Simulation summary

| compound | system | theory | a_iso(¹⁷O) [MHz] | anisotropic part b of the ¹⁷O hyperfine interaction (A∥ = a_iso + 2b) [MHz] | ¹⁷O quadrupole coupling constant [MHz] | ηQ | Voronoi spin population of the atom [electrons] | s-orbital spin population in the atom's PAW sphere [electrons] |
|---|---|---|---|---|---|---|---|---|
| baddeleyite-type hafnium oxide | defect pair of hafnium-site strontium and interstitial copper (Sr_Hf–Cu_i), charge +2, spin 1/2, about C1 symmetry, nucleus: O with 1 O at 2.09 Å and 4 Hf at 2.15 to 2.45 Å, 2.09 Å from the atom with the most spin | DFT-HSE06 | -75.3 | -65.8 | -5.90 | 0.04 | 0.396 | 0.012 |